DFT results

* amorphous InGaZnO4 (a-InGaZnO4), O atom (bonded to 1 In, 1 Ga and 1 Zn; 2.95 Å from the defect) at an O vacancy (charge 0; the missing O was bonded to 3 In and 1 Ga; nearest metals In at 1.8 Å, In at 2.0 Å, In at 2.2 Å, Ga at 2.4 Å and Ga at 3.3 Å): LAK on r2SCAN geometries (remark: such values missed their lab check; a learned potential made the glass) quadrupole coupling C_Q of ¹⁷O 2.81 MHz